RPBE gives Cr_Rh in Rh (elemental rhodium) in Fm-3m (remark: it's magnetic in only some functionals) an on-site magnetic moment of the Cr point defect, component along the net moment of the supercell of 1.95 μ_B.
RPBE gives Cr_Sc in Al3Sc (scandium trialuminide) in Pm-3m an on-site magnetic moment of the Cr point defect, component along the net moment of the supercell of 2.76 μ_B.
RPBE gives Cr_Si in TiSi2 (titanium disilicide) in Fddd (cell axes in order of increasing length a, b, c) (remark: it's magnetic in only some functionals) an on-site magnetic moment of the Cr point defect, component along the net moment of the supercell of 1.97 μ_B.